PBE+D3(BJ)-ATM+SOC gives Ti (Im-3m) (remark: doubtful: the cell is unstable against strain in DFT) an elastic constant C11 of 102.9 GPa, an elastic constant C12 of 120.8 GPa and an elastic constant C44 of 42.98 GPa. SevenNet-l3i5 (machine-learned potential) gives Al2CdSiO6 (P-6m2) (remark: doubtful: it relaxed to a cell whose proportions differ from the given one's by over 8%) an elastic constant C11 of 54.26 GPa, an elastic constant C12 of 350.4 GPa, an elastic constant C13 of 22.84 GPa, an elastic constant C33 of 20.70 GPa and an elastic constant C44 of 10.63 GPa. SevenNet-l3i5 (machine-learned potential) predicts that Ni2Ru3CoSi3 (I-4m2) has an elastic constant C11 of 261.8 GPa, an elastic constant C12 of 290.9 GPa, an elastic constant C13 of 255.8 GPa, an elastic constant C33 of 264.5 GPa and an elastic constant C44 of 20.80 GPa. MACE-MPA-0 (machine-learned potential) gives InGaSe3 (R3c) an elastic constant C11 of 51.31 GPa, an elastic constant C12 of 74.62 GPa, an elastic constant C13 of 13.41 GPa, an elastic constant C33 of 50.94 GPa and an elastic constant C44 of -2.51 GPa.